Calculated properties

Formula & Symmetry & Case & Theory & N(E) within ~0.2 eV of EF [states/eV per atom] \\
\hline
V₄AuSiC₂ & #187 & - & vdW-DF-C09 & 0.666 \\
intermetallic NbIr & #11 & (001)-oriented surface, 4.9 Å film & DFT-r2SCAN & 0.655 \\
NP-LaPdSn & - & (001)-oriented surface, 15.8 Å film & DFT-PBEsol & 0.704 \\
intermetallic NbV₆Mo₂ & - & film, in (001) orientation,, about 9 Å thick (on the ordered crystal's own axes), with Ti for the outermost V & vdW-DF-cx & 1.236 \\